First-principles data

- ordered Ta0.5Nb0.5S2 (P63/mmc, #194): LAK density of states within about 0.4 eV of the Fermi energy 0.521 states/eV per atom
- MoNiP (P-62m), Pt substituting for Ni, 1 in 9: rev-vdW-DF2 density of states within about 0.4 eV of the Fermi energy 0.643 states/eV per atom
- NbMoSe4 (P-6m2): SCAN density of states within about 0.4 eV of the Fermi energy 0.383 states/eV per atom
- Ti2TaCo9 (P4/mmm, #123), Al on the Co site (site 4 of 4), dopant: Al, 11.1%: WC density of states within about 0.4 eV of the Fermi energy 0.961 states/eV per atom
- V3CrTe6 (R-3, #148): revPBE density of states within about 0.4 eV of the Fermi energy 0.700 states/eV per atom, spin polarization near the Fermi level 79.30 %, highest spin magnetic moment among all atomic sites 2.918 μB
- Ti4ZnSiC2 (P-6m2, #187), neutral Ti vacancy (site 2 of 2), 32-atom supercell: optB86b-vdW density of states within about 0.4 eV of the Fermi energy 0.516 states/eV per atom
- TaV2 (I41/amd, #141), -1.5% biaxial strain in the (001) plane: revPBE (remark: doubtful: the average over energy may be far from the value at the Fermi level itself, and can even change the other way) density of states within about 0.4 eV of the Fermi energy 0.983 states/eV per atom
- MgSc7 (P-6m2), neutral H interstitial, 24-atom cell: DFT-r2SCAN density of states within about 0.4 eV of the Fermi energy 1.605 states/eV per atom